At the r2SCAN+U level, K3ZnMn2F9 (P-3m1, trigonal) shows a largest magnetic moment from the spin density integrated over an atomic sphere of 4.23 Bohr magnetons.
At the r2SCAN+U+rVV10 level, Fe(SO4)2 (C2/m) shows a largest magnetic moment from the spin density integrated over an atomic sphere of 3.57 Bohr magnetons.
At the r2SCAN+U level, Li2MnP4O12 (Pnma) shows a largest magnetic moment from the spin density integrated over an atomic sphere of 4.22 Bohr magnetons and a relative energy of the lowest-lying non-altermagnetic spin structure (lowest altermagnet taken as zero) of -0.1 meV per magnetic atom.
At the r2SCAN+U level, Sr2FeScO5 (Cmc21, orthorhombic) shows a largest magnetic moment from the spin density integrated over an atomic sphere of 3.72 Bohr magnetons and a relative energy of the lowest-lying non-altermagnetic spin structure (lowest altermagnet taken as zero) of -87 meV per magnetic atom.
According to r2SCAN+rVV10, RbCeTe2 (R-3m, rhombohedral) has a largest magnetic moment from the spin density integrated over an atomic sphere of 1.04 Bohr magnetons.
According to r²SCAN, Y2FeIr4Ge3 (P-4m2, tetragonal) has a largest magnetic moment from the spin density integrated over an atomic sphere of 2.95 Bohr magnetons.
At the r²SCAN level, Mn4GeSiC2 (P-6m2, hexagonal) shows a largest magnetic moment from the spin density integrated over an atomic sphere of 2.04 Bohr magnetons, an average spin splitting in the highest 1 eV of occupied states of 0.006 eV, an average spin splitting within 1 eV above the conduction band minimum of 0.022 eV, a maximum current spin polarization of 0.0 % and a relative energy of the lowest-lying non-altermagnetic spin structure (lowest altermagnet taken as zero) of 14 meV per magnetic atom.
At the r²SCAN level, Ti6MoPd (I4/mmm, tetragonal) shows a largest magnetic moment from the spin density integrated over an atomic sphere of 0.87 Bohr magnetons.
According to r²SCAN, GdScO3 (R-3) has a largest magnetic moment from the spin density integrated over an atomic sphere of 6.83 Bohr magnetons.
According to r²SCAN, Sc8PtAg2 (C2/m) has a largest magnetic moment from the spin density integrated over an atomic sphere of 0.23 Bohr magnetons.
According to r²SCAN, ZrCoCuIn (F-43m, cubic) has a largest magnetic moment from the spin density integrated over an atomic sphere of 1.61 Bohr magnetons.
According to r²SCAN, Mn2Rh3Pt4 (C2/m) has a largest magnetic moment from the spin density integrated over an atomic sphere of 3.93 Bohr magnetons.
According to r²SCAN, RbRhF6 (R-3, rhombohedral) has a largest magnetic moment from the spin density integrated over an atomic sphere of 1.01 Bohr magnetons.
According to r2SCAN+U, NiIrO4 (P2/c, monoclinic) has a largest magnetic moment from the spin density integrated over an atomic sphere of 1.52 Bohr magnetons.
At the r²SCAN level, CaFeGa4 (Pmma, orthorhombic) shows a largest magnetic moment from the spin density integrated over an atomic sphere of 1.80 Bohr magnetons.
At the r2SCAN+U level, Ba3FeTc2O9 (P-3m1, trigonal) shows a largest magnetic moment from the spin density integrated over an atomic sphere of 3.95 Bohr magnetons.